Pd migration by the vacancy mechanism in AuAl2 [Fm-3m] (on Al's site, paired with a vacancy of Al, rich limits set by the pure elements or spontaneous vacancies, ignoring other compounds) was studied in r2SCAN (remark: this method missed its lab check; diffusion in real samples may be far faster), where its activation energy of diffusion with equilibrium vacancies (Au-rich) equals 1.88 eV and its activation energy of diffusion with equilibrium vacancies (Al-rich) equals 2.61 eV.
Within PBEsol on r²SCAN geometries, Be migration by the vacancy mechanism in ScAl [Pm-3m] (on Sc's site, paired with a vacancy of Sc, rich limits set by the pure elements or spontaneous vacancies, ignoring other compounds) (remark: the same calculation in r2SCAN missed its lab check; the whole cell distorts, so it may depend on the cell's size; may not be converged with the cell's size; an upper bound; diffusion in real samples may be far faster) is found to have an activation energy of diffusion with equilibrium vacancies (Sc-rich) of 2.72 eV and an activation energy of diffusion with equilibrium vacancies (Al-rich) of 1.78 eV.
Y migration by the vacancy mechanism in ZrSi2 [Cmcm] (on Zr's site, paired with a vacancy of Zr, axes c < a < b, rich limits set by the pure elements or spontaneous vacancies, ignoring other compounds) was studied in RPBE on r²SCAN geometries (remark: the same calculation in r2SCAN missed its lab check; diffusion in real samples may be far faster), where its activation energy of diffusion with equilibrium vacancies (Zr-rich) equals 7.83 eV and its activation energy of diffusion with equilibrium vacancies (Si-rich) equals 6.17 eV.
Vacancy-mediated Hf diffusion in orthorhombic NiSi [Pnma, No. 62] (on Ni's site, paired with a vacancy of Ni, axes b < a < c, rich limits set by the pure elements or spontaneous vacancies, ignoring other compounds) was studied in r2SCAN (remark: this method missed its lab check; an upper bound; diffusion in real samples may be far faster), where its activation energy of diffusion with equilibrium vacancies (Ni-rich) equals 3.43 eV and its activation energy of diffusion with equilibrium vacancies (Si-rich) equals 2.48 eV.
Mo migration by the vacancy mechanism in TiAl3 [I4/mmm] (starting from Mo on Al's site and a vacancy of Al, whose lowest pair has Mo moved to Ti's site, rich limits set by the pure elements or spontaneous vacancies, ignoring other compounds) was studied in RPBE on r²SCAN geometries (remark: the same calculation in r2SCAN missed its lab check; a lower, disordered structure isn't counted; an upper bound; diffusion in real samples may be far faster), where its activation energy of diffusion with equilibrium vacancies (Ti-rich) equals 2.64 eV and its activation energy of diffusion with equilibrium vacancies (Al-rich) equals 3.16 eV.
Vacancy-mediated Cu diffusion in cubic RuSi [Pm3̄m, No. 221] (on Ru's site, paired with a vacancy of Ru, rich limits set by the pure elements or spontaneous vacancies, ignoring other compounds) was studied in RPBE on r²SCAN geometries (remark: the same calculation in r2SCAN missed its lab check; an upper bound; diffusion in real samples may be far faster), where its activation energy of diffusion with equilibrium vacancies (Ru-rich) equals 4.29 eV and its activation energy of diffusion with equilibrium vacancies (Si-rich) equals 3.82 eV.
Within r2SCAN, vacancy-mediated Re diffusion in cubic RuAl [Pm3̄m, No. 221] (on Al's site, paired with a vacancy of Al, rich limits set by the pure elements or spontaneous vacancies, ignoring other compounds) (remark: this method missed its lab check; the vacancy wasn't relaxed in its final electronic state; diffusion in real samples may be far faster) is found to have an activation energy of diffusion with equilibrium vacancies (Ru-rich) of 7.14 eV and an activation energy of diffusion with equilibrium vacancies (Al-rich) of 8.56 eV.
Vacancy-mediated Mg diffusion in hexagonal Re [P6₃/mmc, No. 194] (on Re's site, paired with a vacancy of Re) was studied in r2SCAN (remark: this method missed its lab check on differences between solutes), where its activation energy of diffusion with equilibrium vacancies equals 4.75 eV and its activation energy of diffusion at a fixed vacancy concentration equals 1.50 eV.
Within r2SCAN, vacancy-mediated Be diffusion in hexagonal MoP [P6̄m2, No. 187] (on P's site, paired with a vacancy of P, rich limits set by the pure elements or spontaneous vacancies, ignoring other compounds) (remark: this method missed its lab check; diffusion in real samples may be far faster) is found to have an activation energy of diffusion with equilibrium vacancies (Mo-rich) of 3.92 eV and an activation energy of diffusion with equilibrium vacancies (P-rich) of 5.34 eV.
Li migration by the vacancy mechanism in TiC [Fm-3m] (on Ti's site, paired with a vacancy of Ti, rich limits set by the pure elements or spontaneous vacancies, ignoring other compounds) was studied in PBEsol on r²SCAN geometries (remark: the same calculation in r2SCAN missed its lab check; a lower path may be missing; diffusion in real samples may be far faster), where its activation energy of diffusion with equilibrium vacancies (Ti-rich) equals 8.39 eV and its activation energy of diffusion with equilibrium vacancies (C-rich) equals 7.72 eV.
Sb migration by the vacancy mechanism in PtAl2 [Fm-3m] (on Al's site, paired with a vacancy of Al, rich limits set by the pure elements or spontaneous vacancies, ignoring other compounds) was studied in RPBE on r²SCAN geometries (remark: the same calculation in r2SCAN missed its lab check; diffusion in real samples may be far faster), where its activation energy of diffusion with equilibrium vacancies (Pt-rich) equals 1.68 eV and its activation energy of diffusion with equilibrium vacancies (Al-rich) equals 3.00 eV.
Within PBEsol on r²SCAN geometries, vacancy-mediated Mg diffusion in cubic HfN [Fm3̄m, No. 225] (on Hf's site, paired with a vacancy of Hf, rich limits set by the pure elements or spontaneous vacancies, ignoring other compounds) (remark: the same calculation in r2SCAN missed its lab check; diffusion in real samples may be far faster) is found to have an activation energy of diffusion with equilibrium vacancies (Hf-rich) of 6.42 eV and an activation energy of diffusion with equilibrium vacancies (N-rich) of 4.52 eV.
Within optB86b-vdW on r²SCAN geometries, vacancy-mediated Be diffusion in hexagonal TaN [P6̄m2, No. 187] (on Ta's site, paired with a vacancy of Ta, rich limits set by the pure elements or spontaneous vacancies, ignoring other compounds) (remark: the same calculation in r2SCAN missed its lab check; a structure wasn't relaxed in its final electronic state; diffusion in real samples may be far faster) is found to have an activation energy of diffusion with equilibrium vacancies (Ta-rich) of 5.29 eV and an activation energy of diffusion with equilibrium vacancies (N-rich) of 2.63 eV.
Within r2SCAN, vacancy-mediated Os diffusion in trigonal V₂N [P3̄1m, No. 162] (on V's site, paired with a vacancy of V, rich limits set by the pure elements or spontaneous vacancies, ignoring other compounds) (remark: this method missed its lab check; diffusion in real samples may be far faster) is found to have an activation energy of diffusion with equilibrium vacancies (V-rich) of 5.17 eV and an activation energy of diffusion with equilibrium vacancies (N-rich) of 3.53 eV.
Within RPBE on r²SCAN geometries, La migration by the vacancy mechanism in Ni3Si [Pm-3m] (on Ni's site, paired with a vacancy of Ni, rich limits set by the pure elements or spontaneous vacancies, ignoring other compounds) (remark: the same calculation in r2SCAN missed its lab check; an upper bound; diffusion in real samples may be far faster) is found to have an activation energy of diffusion with equilibrium vacancies (Ni-rich) of 1.72 eV and an activation energy of diffusion with equilibrium vacancies (Si-rich) of 1.15 eV.
Within optB86b-vdW on r²SCAN geometries, Al migration by the vacancy mechanism in HfC [Fm-3m] (on C's site, paired with a vacancy of C, rich limits set by the pure elements or spontaneous vacancies, ignoring other compounds) (remark: the same calculation in r2SCAN missed its lab check; diffusion in real samples may be far faster) is found to have an activation energy of diffusion with equilibrium vacancies (Hf-rich) of 2.87 eV and an activation energy of diffusion with equilibrium vacancies (C-rich) of 4.28 eV.